crystal	case	method	remark	result
reaction RuCp2* → Ru(cyclo[CCHCHCHCH])(Cp)* + H* on Ru(0001) precovered with 7.5 CO per nm²	1.59 nm² of surface per periodic cell	RPBE//rev-vdW-DF2	any barrier to entering the layer is left out	energy of the transition state relative to the gas-phase reactant 1.70 eV
amorphous Al2O3 on amorphous InGaZn4O7	O atom (bonded to 1 N at 1.54 Å and 2 Al at 1.77 to 1.84 Å; bonded to the added N; 5.1 Å into the amorphous Al2O3 from the interface) at an O vacancy with added N (charge +1; 5.3 Å into the amorphous Al2O3 from the interface) in a stack	hybrid DFT (HSE06)	one small model of the interface	intrinsic-atomic-orbital (IAO) charge of O (ground state) -0.57 e